- Zn4SeS3 [P-43m], O on Se's site, an ordered alloy: DD-RSH-CAM distance from the O atom to its nearest neighbour, Zn (charge 0) 2.03 Å, displacement of the O atom from the lattice site (charge 0) 0.01 Å